At the PBEsol on HSE06+D3(BJ) geometries level, an O vacancy with added H (charge +1; 1.9 Å into the amorphous HfO2 from the interface; nearest its centre are H at 0.0 Å, Hf at 2.2 Å and Hf at 2.2 Å) in a stack of a-HfO₂-coated WSe₂ monolayer (remark: atoms' shifts narrowly missed their lab check; one small model of the interface) shows an average initial-state Hf 4f BE shift due to the defect for 2 atoms 2.2 Å from its center of 0.43 eV, an initial-state shift in the 1s binding energy of one oxygen atom caused by the defect centered 2.5 Å away of 0.46 eV, an initial-state shift in the 4f binding energy of one hafnium atom caused by the defect centered 2.5 Å away of 0.04 eV, an initial-state shift in the 1s binding energy of one oxygen atom caused by the defect centered 2.6 Å away of 0.24 eV, a defect-induced ΔE_B(O 1s) (initial state, one atom 2.8 Å from the defect center, lower of 2 distinct values there) of 0.11 eV and an initial-state O 1s core-electron binding energy shift (ΔCEBE) induced by the defect on one atom lying 2.8 Å from its centre, the higher in value of 2 classes at that radius of 0.27 eV.
According to PBEsol on r2SCAN geometries, N on O's site (1.3 Å outside the electrode's outer plane that the polarization points away from; nearest its centre are N at 0.0 Å, W at 1.9 Å and W at 2.1 Å) in a stack of W(001)/o-Hf₀.₅Zr₀.₅O₂/W(001) heterostructure with excess O at an areal density of 6.0 nm⁻² (remark: atoms' shifts narrowly missed their lab check; one small model of the interface; the stack has a lower, rebuilt form) has an initial-state shift in the 4f binding energy of one hafnium atom caused by the defect centered 3.6 Å away of -0.03 eV and an average initial-state O 1s BE shift due to the defect for 2 atoms 3.6 Å from its center of -0.02 eV.
At the PBEsol on r2SCAN geometries level, interstitial O (1.9 Å into the amorphous HfO2 from the electrode's outer plane; nearest its centre are O at 0.0 Å, Hf at 2.0 Å and Ti at 2.0 Å) in a stack of HfO₂ (amorphous) contacted on both sides by TiN(001) (remark: atoms' shifts narrowly missed their lab check; one small model of the interface; the stack has a lower, rebuilt form; includes a wider rearrangement of the stack; atoms move off their sites) shows a defect-induced ΔE_B(Hf 4f) (initial state, one atom 2.0 Å from the defect center, lower of 2 distinct values there) of -0.21 eV, an initial-state Hf 4f core-electron binding energy shift (ΔCEBE) induced by the defect on one atom lying 2.0 Å from its centre, the higher in value of 2 classes at that radius of 0.45 eV, an initial-state shift in the 2p binding energy of one titanium atom caused by the defect centered 2.0 Å away of 0.09 eV, an initial-state shift in the 1s binding energy of one oxygen atom caused by the defect centered 2.6 Å away of -0.40 eV, an initial-state shift in the 1s binding energy of one oxygen atom caused by the defect centered 2.7 Å away of -0.64 eV and a mean defect-induced chemical shift of the nitrogen 1s binding energy (initial state, 2 atoms, lower-valued of 2 environments at 2.8 Å from the defect centre) of -0.14 eV.